{"compound": "ZrTiAs", "space_group": "I4/mmm", "system": "(100) surface plane, 3.7 Å film", "method": "HISS", "work function [eV]": 3.6}
{"compound": "Ag₃Cu₂Al₃", "space_group": "P3m1", "system": "(11-20) surface plane, 4.3 Å film", "method": "DFT-HSE06", "remark": "doubtful", "work function [eV]": 4.4}
{"compound": "TiAgIn", "space_group": "C2/m", "system": "(001) surface plane, 9.6 Å film", "method": "BEEF-vdW", "remark": "doubtful: a label or description may not fit the structure that was computed", "work function [eV]": 4.5}
{"compound": "Pt₄NiCu₄", "system": "(001)-oriented slab, about 7 Å thick (on the ordered crystal's own axes), with Li for the outermost Cu", "method": "DFT-r2SCAN", "work function [eV]": 4.2}